MgAs2 (#33) | MACE-MPA-0 (machine-learned potential) | Debye temperature derived from elastic moduli 225.4 K
Ta2Pt4Ni3 (C2/m) | PBEsol | Debye temperature derived from elastic moduli 339.4 K
Ni2LaGeN (#63) | PBEsol | Debye temperature derived from elastic moduli 415.5 K
Zn5Lu6Si (#65) | MACE-MPA-0 (machine-learned potential) | Debye temperature derived from elastic moduli 213.3 K
Cd6S5Se (#21) | Stillinger-Weber (force field) | Debye temperature derived from elastic moduli 316.2 K
AuTa4 (#69) | PBEsol | Debye temperature derived from elastic moduli 218.2 K
Pt2Rh3Ir2 (#12) | PET-OMAD-S (machine-learned potential) | Debye temperature derived from elastic moduli 421.5 K
Pb2ZnPt3 (#63) | SevenNet-l3i5 (machine-learned potential) (remark: doubtful: it relaxed to a cell whose proportions differ from the given one's by over 8%) | Debye temperature derived from elastic moduli 161.9 K
RuZr3O (#63) | PBEsol | Debye temperature derived from elastic moduli 403.4 K
CdCu2SiTe4 (#31) | SevenNet-l3i5+D3(BJ) (machine-learned potential) | Debye temperature derived from elastic moduli 188.8 K
InBiS3 (#62) | PBEsol | Debye temperature derived from elastic moduli 196.2 K
RuHfSi (#62) | PBEsol | Debye temperature derived from elastic moduli 380.7 K
Fe2VTiTa2 (#12) | HSE06 | Debye temperature derived from elastic moduli 402.7 K
SnPb2CaS4 (#10) | r2SCAN | Debye temperature derived from elastic moduli 270.8 K
AuK4Br2Cl (#10) | PBEsol | Debye temperature derived from elastic moduli 156.1 K
Sc3Se (#63) | PBEsol | Debye temperature derived from elastic moduli 388.3 K
AlZr2Si2 (#71) | PBEsol | Debye temperature derived from elastic moduli 520.8 K
TaPd2Au (Fmmm) | HSE06 | Debye temperature derived from elastic moduli 294.1 K
AgMg5Ba6 (#65) | PBEsol | Debye temperature derived from elastic moduli 157.0 K
Ga3AlP2Sb2 (P3m1) | PBEsol | Debye temperature derived from elastic moduli 314.5 K
Co2Cr (#63) | PBEsol | Debye temperature derived from elastic moduli 630.9 K
GaZnAgS3 (#8) | PBEsol | Debye temperature derived from elastic moduli 292.3 K
Sr2AsBr (I41/amd) | SOGGA | Debye temperature derived from elastic moduli 231.0 K
Cu4Pt7 (#2) | PBEsol | Debye temperature derived from elastic moduli 285.5 K